Simulation summary

With PBEsol, we obtain for cubic Sr8N4O (space group F-43m) an orientationally averaged effective hole mass (harmonic average) of 0.546 mₑ, a shear modulus (VRH average) of 18.12 GPa, a Young's modulus (Voigt–Reuss–Hill average) of 47.96 GPa, an elastic modulus C11 of 57.88 GPa and an elastic modulus C12 of 39.09 GPa.
With r²SCAN, we obtain for K2CeCuAgS4 (space group Cm) (remark: doubtful) an orientationally averaged effective hole mass (harmonic average) of 1.081 mₑ.
With HSE06, we obtain for tetragonal SnGeSi5C (space group I-4) (remark: doubtful) an orientationally averaged effective hole mass (harmonic average) of 0.317 mₑ.
Calculations on triclinic V4O2H7F (space group P1) with HISS (remark: doubtful) yield an orientationally averaged effective hole mass (harmonic average) of 2.094 mₑ.
Calculations on orthorhombic MgRb2CsBr5 (space group Immm) with HISS (remark: doubtful) yield an orientationally averaged effective hole mass (harmonic average) of 2.152 mₑ.
Calculations on MgCd3Te4 (space group P-43m) with SCAN yield an orientationally averaged effective hole mass (harmonic average) of 0.256 mₑ.
Calculations on tetragonal GaIn4P5 (space group I-4m2) with vdW-DF2 yield an orientationally averaged effective hole mass (harmonic average) of 0.109 mₑ.
Calculations on trigonal VCrTlI6 (space group P312) with HSE06 yield an orientationally averaged effective hole mass (harmonic average) of 2.000 mₑ and a maximum spin magnetic moment on a single atom of 3.250 Bohr magnetons.
With PBEsol+U, we obtain for rhombohedral CrNaSe2 (space group R3m) an orientationally averaged effective hole mass (harmonic average) of 0.682 mₑ and a maximum spin magnetic moment on a single atom of 3.394 Bohr magnetons. Experiment gives CrNaSe2 (R-3m) an ordered moment of 2.36 μB (for Cr, powder neutron diffraction).
With GLLB-SC, we obtain for Sc2S3 (space group P-3m1) an orientationally averaged effective hole mass (harmonic average) of 0.984 mₑ.
With PBEsol, we obtain for orthorhombic Cd4SiGeSe8 (space group Amm2) (remark: doubtful) an orientationally averaged effective hole mass (harmonic average) of 0.757 mₑ.
Calculations on monoclinic NiSe6F2 (space group C2/m) with r2SCAN+rVV10 yield an orientationally averaged effective hole mass (harmonic average) of 0.784 mₑ.